We ran RPBE//r2SCAN+rVV10 on the reaction O-H* + SiMe3(NMe2) + NH3 → O-SiMe3* + HNMe2 + NH3 (first ligand exchange) on α-cristobalite SiO2(101) with single silanols (one OH per surface Si) at 4.9 per nm² (A = 1.63 nm² per surface cell) (remark: r2SCAN+rVV10 missed its lab check on barriers; the saddle covers only part of the step) and found that its activation barrier (from the adsorbed state) is 1.05 eV, its transition-state energy (relative to the separated reactants) is 0.79 eV, its reverse barrier (from the adsorbed products) is 2.00 eV and its overall barrier (largest rise from any state to a later one, desorption included) is 1.16 eV. We ran r2SCAN+rVV10 on the reaction SnH2* → Sn* + H2(g) (elimination from an adsorbed fragment; the group's H leaves with one of its own H atoms) bridging neighbouring atoms of two dimers in one row (Si and Si) on otherwise H-covered Si(001)-2×1 (2.36 nm² cell) (remark: not checked against measurements) and found that its activation barrier is 1.58 eV and its reverse barrier (from the adsorbed products) is 1.03 eV.